Simulation summary

At the r²SCAN level, S substituting for Si at the WSi2(110)/Si(001) interface (2D concentration of 1.12×10¹⁴ atoms per cm²) (remark: an idealized interface; this method failed its lab check) shows an energy relative to the main interface site (in place of Si, in the interior of Si) of 2.28 eV, an energy relative to the main interface site (in place of Si, in the seventh atomic layer of Si) of 2.06 eV, an energy relative to the main interface site (in place of Si, in the third atomic layer of Si) of 0.66 eV, an energy relative to the main interface site (in place of Si, in the second atomic layer of Si) of 0.51 eV, an energy relative to the main interface site (in place of Si, in the first atomic layer of Si) of 0.13 eV and an energy relative to the main interface site (in place of Si, in the first atomic layer of WSi2) of 0.00 eV.

At the r²SCAN level, a film of Ir on a-HfSiO4 (remark: a learned potential made the glass) shows a work function of the parted electrode of 5.172 eV and a unrelaxed work of separation of 0.923 J/m².

According to HSE06 + spin-orbit coupling, a ZnO/MgZnO (Mg content 25%) heterostructure, pseudomorphic on GaN(0001) has an electron barrier from the first layer into the second of 0.338 eV, a computed first layer's gap of 2.459 eV and a computed second layer's gap of 3.022 eV.

At the r2SCAN+rVV10 level, Ibam SiSe2(110) on C2/m In2Si2O7(110) shows a work of separation of 0.26 J/m², a shortest distance across of 2.87 Å and an interface dipole of -0.87 eV.